compound, system, functional, remark, result
H_i point defect near the interface of a-SiO2 on a-InGaZnO4, "1.0 Å into the amorphous InGaZnO4 from interface 1, bonded to 1 O at charge +1, bonded to 2 Ga at charge -1", HISS, one site in one model; one charge is only metastable; the glass itself may hold the carrier; the same calculation in HSE06 missed its lab check, "ε(+1/-1) − E_VBM, a-InGaZnO4 4.43 eV"
a Ge dangling bond (backed by three Ge) with added H near the interface of GeO2 on Ge(001) (model 2), 2.3 Å into the Ge from interface 1, r2SCAN, one site in one model; a lower structure may be missing; not checked against measurements, "binding energy referenced to interstitial hydrogen 8.6 Å inside the germanium (positive when bound, Fermi level at the germanium valence band edge) 2.01 eV; binding energy relative to interstitial H at a depth of 8.6 Å in the Ge (positive if bound) with the Fermi level at Ge midgap 2.01 eV; energy gained on trapping H from an interstitial site 8.6 Å deep in the Ge with E_F at the bottom of the Ge conduction band 1.83 eV"
beta-Si3N4, "Ta(i) defect, charge +1, spin 1, about S6 symmetry, nucleus: Ta with 6 N at 2.40 to 2.41 Å, part of the defect and with the most spin", DD-PBE0 on HSE06 geometries, -, spin density integrated over the atom's Voronoi cell 1.479 electrons
"Cs single atom on pristine 1H-phase TaS2 monolayer, free-standing", at the transition state for passing through, rev-vdW-DF2, -, normal distance to the central plane of the 2D layer 0.13 Å; Bader partial charge of cesium 0.57 e; Hirshfeld magnetic moment of Cs 0.00 μ_B; net magnetic moment (spin) 0 μ_B; minimum Cs–Ta distance 2.58 Å; minimum Cs–S distance 2.76 Å